Simulation summary

wurtzite AlN with 12.5% Mg and 12.5% Ge on the cation sublattice (σ = 0, Al36Mg6Ge6N48 SQS (one configuration), lowest path found for P reversal of 48 f.u., no constraint on the path) was studied in r2SCAN+rVV10 (remark: not checked against measurements), where its switching barrier equals 81.4 meV per formula unit.
Within HSE06 on r2SCAN+rVV10 geometries, HfO2:La (Pca2₁, 6.25% cation-site substitution, 1.56% of O sites vacant for charge balance) (biaxially strained (-1%) (111) film, single Hf30La2O63 SQS, coherent polarization reversal through the tetragonal structure) (remark: not checked against measurements; the tetragonal structure is distorted) is found to have a switching barrier of 68.1 meV per formula unit.
Within HSE06 on r2SCAN+rVV10 geometries, wurtzite Al0.75Sc0.25N with 8.33% Ca and 8.33% Ti on the cation sublattice (σ = 0, Al28Sc12Ti4Ca4N48 SQS (one configuration), lowest path found for P reversal of 48 f.u., no constraint on the path) (remark: not checked against measurements) is found to have a switching barrier of 58.5 meV per formula unit.
Within LDA, wurtzite GaN with Zn on 8.33% of the cation sites and Sn on 8.33% of the cation sites (stress-free, one quasi-random Ga40Zn4Sn4N48 cell, lowest unconstrained path found for polarization reversal in 48 formula units) (remark: not checked against measurements) is found to have a switching barrier of 115.2 meV per formula unit.
Within r2SCAN+rVV10, polar orthorhombic (Pca21) HfO2 with Tb on 12.5% of the cation sites and compensating vacancies on 3.12% of the O sites (stress-free, one quasi-random Hf28Tb4O62 cell, uniform polarization reversal with oxygen crossing the cation planes, through Pbcm) (remark: not checked against measurements) is found to have a switching barrier of 179.5 meV per formula unit, an energy of the reversed state relative to the start, with the dopants left in place of 25.3 meV per formula unit and a spontaneous polarization (half the charge switched along c) of 69.5 μC/cm².
Within LDA, ZrO2:In (Pca2₁, 6.25% cation-site substitution, 1.56% of O sites vacant for charge balance) ((001) film under 0% biaxial strain, one quasirandom Zr30In2O63 supercell, lowest of the unconstrained polarization-reversal paths found, 32 f.u. reversed) (remark: not checked against measurements; its saddle is one of uniform reversal) is found to have a switching barrier of 27.4 meV per formula unit.
Within PBEsol, the polar Pca2₁ phase of Hf0.5Zr0.5O2 with 6.25 cat.% Sn (biaxially strained (-2%) (111) film, single Hf15Zr15Sn2O64 SQS, coherent polarization reversal through the tetragonal structure) (remark: not checked against measurements) is found to have a switching barrier of 43.7 meV per formula unit, an energy of the reversed state relative to the start, with the dopants left in place of -1.7 meV per formula unit and a spontaneous polarization (half the charge switched along c) of 57.1 μC/cm².
HfO2:Er (Pca2₁, 6.25% cation-site substitution, 1.56% of O sites vacant for charge balance) ((111)-oriented film at -2% epitaxial strain, biaxial, one Hf30Er2O63 special quasirandom structure, uniform switching in which polar layers become spacers and vice versa) was studied in PBEsol (remark: not checked against measurements), where its switching barrier equals 56.2 meV per formula unit, its energy of the reversed state relative to the start, with the dopants left in place equals 17.5 meV per formula unit and its spontaneous polarization (half the charge switched along c) equals 53.7 μC/cm².
Within r2SCAN, wurtzite GaN with 12.5% Sr and 12.5% Ge on the cation sublattice (σ = 0, Ga36Sr6Ge6N48 SQS (one configuration), lowest path found for P reversal of 48 f.u., no constraint on the path) (remark: not checked against measurements) is found to have a switching barrier of 89.2 meV per formula unit.
wurtzite ZnO with 8.33% Na and 8.33% Al on the cation sublattice (σ = 0, Zn40Na4Al4O48 SQS (one configuration), lowest path found for P reversal of 48 f.u., no constraint on the path) was studied in PBEsol (remark: not checked against measurements), where its switching barrier equals 47.2 meV per formula unit.
cation-codoped polar orthorhombic HfO2 containing Ba (6.25% of cation sites) and W (6.25% of cation sites) (0 GPa, one Hf28Ba2W2O64 quasirandom supercell, spatially uniform +P to −P switching, tetragonal pathway) was studied in r2SCAN+rVV10 (remark: not checked against measurements), where its switching barrier equals 25.2 meV per formula unit, its energy of the reversed state relative to the start, with the dopants left in place equals -15.8 meV per formula unit and its spontaneous polarization (half the charge switched along c) equals 49.9 μC/cm².
Within LDA, w-GaN:In with In at 16.7% of cation sites (uniform switching path through layered-hexagonal, (0001) film, ε_biax = -3%, one quasirandom Ga40In8N48 cell) (remark: not checked against measurements) is found to have a switching barrier of 666.6 meV per formula unit, an energy of the reversed state relative to the start, with the dopants left in place of 0.2 meV per formula unit and a spontaneous polarization (half the charge switched along c) of 144.8 μC/cm².
HfO2:Sr (Pca2₁, 6.25% cation-site substitution, 3.12% of O sites vacant for charge balance) (uniform cation-plane-crossing switching path through Pbcm (oxygen crosses), (111) film, ε_biax = +2%, one quasirandom Hf30Sr2O62 cell) was studied in HSE06 on r2SCAN+rVV10 geometries (remark: not checked against measurements; the polar phase is strongly distorted), where its switching barrier equals 175.1 meV per formula unit.
Within LDA, polar orthorhombic (Pca21) ZrO2 with Gd on 12.5% of the cation sites and F on 6.25% of the anion sites (stress-free, one quasi-random Zr28Gd4O60F4 cell, uniform polarization reversal with the polar and spacer layers swapping roles) (remark: not checked against measurements) is found to have a switching barrier of 80.1 meV per formula unit, an energy of the reversed state relative to the start, with the dopants left in place of 68.7 meV per formula unit and a spontaneous polarization (half the charge switched along c) of 50.6 μC/cm².
wurtzite AlN with Mg on 8.33% of the cation sites and Si on 8.33% of the cation sites ((0001) film at -1% biaxial strain, one quasi-random Al40Mg4Si4N48 cell, uniform polarization reversal through the layered hexagonal structure) was studied in r2SCAN (remark: not checked against measurements), where its switching barrier equals 503.0 meV per formula unit, its energy of the reversed state relative to the start, with the dopants left in place equals 2.1 meV per formula unit and its spontaneous polarization (half the charge switched along c) equals 139.7 μC/cm².
Within HSE06 on r2SCAN+rVV10 geometries, the polar Pca2₁ phase of HfO2 with 12.5 cat.% Ti ((001)-oriented film at 0% epitaxial strain, biaxial, one Hf28Ti4O64 special quasirandom structure, uniform switching in which polar layers become spacers and vice versa) (remark: not checked against measurements; may be too low, as this method's own top may lie elsewhere) is found to have a switching barrier of 24.5 meV per formula unit.
wurtzite BeO with Zn on 33.3% of the cation sites (stress-free, one quasi-random Be32Zn16O48 cell, uniform polarization reversal through the layered hexagonal structure) was studied in LDA (remark: not checked against measurements), where its switching barrier equals 280.9 meV per formula unit and its energy of the reversed state relative to the start, with the dopants left in place equals 0.9 meV per formula unit.
Within HSE06 on r2SCAN+rVV10 geometries, HfO2:Gd (Pca2₁, 6.25% cation-site substitution, 1.56% of O sites vacant for charge balance) (uniform cation-plane-crossing switching path through Pbcm (oxygen crosses), (111) film, ε_biax = -1%, one quasirandom Hf30Gd2O63 cell) (remark: not checked against measurements) is found to have a switching barrier of 179.7 meV per formula unit.
Within r2SCAN+rVV10, polar orthorhombic (Pca21) Hf0.75Zr0.25O2 with Sr on 6.25% of the cation sites and compensating vacancies on 3.12% of the O sites (stress-free, one quasi-random Hf23Zr7Sr2O62 cell, uniform polarization reversal through the tetragonal structure) (remark: not checked against measurements; the tetragonal structure is distorted) is found to have a switching barrier of 69.0 meV per formula unit, an energy of the reversed state relative to the start, with the dopants left in place of 68.2 meV per formula unit and a spontaneous polarization (half the charge switched along c) of 41.8 μC/cm².
Within HSE06 on r2SCAN+rVV10 geometries, cation-codoped polar orthorhombic ZrO2 containing Sr (6.25% of cation sites) and Mo (6.25% of cation sites) (zero stress, single Zr28Sr2Mo2O64 SQS cell, homogeneous polarization switching with polar and spacer layers interchanged) (remark: not checked against measurements) is found to have a switching barrier of 8.8 meV per formula unit.
Within LDA, wurtzite AlN with 25% Ca and 25% Ge on the cation sublattice (σ = 0, Al24Ca12Ge12N48 SQS (one configuration), lowest path found for P reversal of 48 f.u., no constraint on the path) (remark: not checked against measurements) is found to have a switching barrier of 40.4 meV per formula unit.
Within r2SCAN, wurtzite AlN with Mg on 16.7% of the cation sites and Ti on 16.7% of the cation sites ((0001) film at 0% biaxial strain, one quasi-random Al32Mg8Ti8N48 cell, uniform polarization reversal through the layered hexagonal structure) (remark: not checked against measurements) is found to have a switching barrier of 262.0 meV per formula unit, an energy of the reversed state relative to the start, with the dopants left in place of -1.1 meV per formula unit and a spontaneous polarization (half the charge switched along c) of 124.5 μC/cm².
ZrO2:Er (Pca2₁, 6.25% cation-site substitution, 1.56% of O sites vacant for charge balance) (biaxially strained (-2%) (111) film, single Zr30Er2O63 SQS, coherent polarization reversal through the tetragonal structure) was studied in HSE06 on r2SCAN+rVV10 geometries (remark: not checked against measurements), where its switching barrier equals 25.4 meV per formula unit.
Within PBEsol, anion-doped polar o-HfO2 with 3.12% of the anion sites occupied by N and 1.56% of the O sites vacant as charge compensation ((111) film at +2% biaxial strain, Hf32O61N2 cell, lowest unconstrained path found for polarization reversal in 32 formula units) (remark: not checked against measurements) is found to have a switching barrier of 33.6 meV per formula unit.
wurtzite AlN with 8.33% Mg and 8.33% Ti on the cation sublattice (uniform switching path through layered-hexagonal, (0001) film, ε_biax = +2%, one quasirandom Al40Mg4Ti4N48 cell) was studied in PBEsol (remark: not checked against measurements), where its switching barrier equals 152.5 meV per formula unit, its energy of the reversed state relative to the start, with the dopants left in place equals 5.1 meV per formula unit and its spontaneous polarization (half the charge switched along c) equals 116.5 μC/cm².
Within PBEsol, HfO2:Sc (Pca2₁, 6.25% cation-site substitution, 1.56% of O sites vacant for charge balance) (biaxially strained (0%) (111) film, single Hf30Sc2O63 SQS, coherent polarization reversal through the tetragonal structure) (remark: not checked against measurements) is found to have a switching barrier of 63.4 meV per formula unit, an energy of the reversed state relative to the start, with the dopants left in place of 5.3 meV per formula unit and a spontaneous polarization (half the charge switched along c) of 50.8 μC/cm².
cation-codoped polar orthorhombic ZrO2 containing Sc (6.25% of cation sites) and W (3.12% of cation sites) (0 GPa, one Zr29Sc2WO64 quasirandom supercell, spatially uniform +P to −P switching, tetragonal pathway) was studied in r2SCAN (remark: not checked against measurements), where its switching barrier equals 40.7 meV per formula unit, its energy of the reversed state relative to the start, with the dopants left in place equals -0.8 meV per formula unit and its spontaneous polarization (half the charge switched along c) equals 50.8 μC/cm².
substoichiometric polar Pca2_1 HfO2 with uncompensated oxygen vacancies occupying 3.12% of the O sublattice ((001) film at -2% biaxial strain, Hf32O62 cell, lowest unconstrained path found for polarization reversal in 32 formula units) was studied in HSE06 on r2SCAN+rVV10 geometries (remark: not checked against measurements; a path that begins at a vacancy wasn't tried), where its switching barrier equals 36.8 meV per formula unit.
Within r2SCAN, ZrO2:Mg (Pca2₁, 6.25% cation-site substitution, 3.12% of O sites vacant for charge balance) (biaxially strained (+2%) (001) film, single Zr30Mg2O62 SQS, coherent polarization reversal through the tetragonal structure) (remark: not checked against measurements; the tetragonal structure is distorted) is found to have a switching barrier of 12.8 meV per formula unit, an energy of the reversed state relative to the start, with the dopants left in place of 2.5 meV per formula unit and a spontaneous polarization (half the charge switched along c) of 34.9 μC/cm².
substoichiometric polar Pca2_1 ZrO2 with uncompensated oxygen vacancies occupying 1.56% of the O sublattice ((111) thin film, ε_biaxial = +2%, Zr32O63 supercell, coherent switching by interchange of the polar and spacer layers) was studied in LDA (remark: not checked against measurements), where its switching barrier equals 29.4 meV per formula unit, its energy of the reversed state relative to the start, with the dopants left in place equals 6.8 meV per formula unit and its spontaneous polarization (half the charge switched along c) equals 52.1 μC/cm².
Within LDA, wurtzite AlN with 16.7% Mg and 16.7% Zr on the cation sublattice (uniform switching path through layered-hexagonal, (0001) film, ε_biax = +3%, one quasirandom Al32Mg8Zr8N48 cell) (remark: not checked against measurements) is found to have a switching barrier of 57.4 meV per formula unit, an energy of the reversed state relative to the start, with the dopants left in place of -6.8 meV per formula unit and a spontaneous polarization (half the charge switched along c) of 89.9 μC/cm².
Within PBEsol, Hf-doped wurtzite AlN with Hf on 6.25% of cation sites and charge-compensating vacancies on 2.08% of cation sites (uniform switching path through layered-hexagonal, (0001) film, ε_biax = +1%, one quasirandom Al44Hf3N48 cell) (remark: not checked against measurements) is found to have a switching barrier of 251.7 meV per formula unit, an energy of the reversed state relative to the start, with the dopants left in place of 1.9 meV per formula unit and a spontaneous polarization (half the charge switched along c) of 122.0 μC/cm².